DFT results

We ran PET-OMat-S (machine-learned potential) on the (10-10) surface of Ag3In (P63/mmc) (10.2 Å film) and found that its E_surf is 0.6 J m-2. We ran MACE-MPA-0 (machine-learned potential) on the (100) surface of CdZn4O5 (I-4) (14.7 Å film) and found that its E_surf is 1.3 J m-2. We ran r2SCAN+SOC on the (100) surface of TaIr2Cu (I4/mmm) (4.0 Å film) (remark: doubtful: it includes the strain energy of another functional's geometry) and found that its E_surf is 2.9 J m-2. We ran GGA-PBEsol on the (010) surface of Cu2SbTe3 (Cc) (14.7 Å film) and found that its E_surf is 0.2 J m-2. When a (110) slab of VP (vanadium phosphide) (I41md, tetragonal) (13.3 Å film) is calculated with r²SCAN, the E_surf is 2.2 J m-2. When the (100) In2AuBaSi surface (I4mm, tetragonal) (6.9 Å film) is calculated with HSE (remark: doubtful: it includes the strain energy of another functional's geometry), the E_surf is 0.7 J m-2. When the (010) AgRbH2Br4 surface (I222, orthorhombic) (8.1 Å film) is calculated with HSE (remark: doubtful: the cells may differ in a second way, such as a distortion that only some of them made, so their differences needn't come from the stated change), the E_surf is 0.0 J m-2. We ran PET-MAD-S 1.6 (machine-learned potential) on the (110) InAu5Y4 surface (P4/mmm, tetragonal) (10.0 Å film) and found that its E_surf is 0.9 J m-2.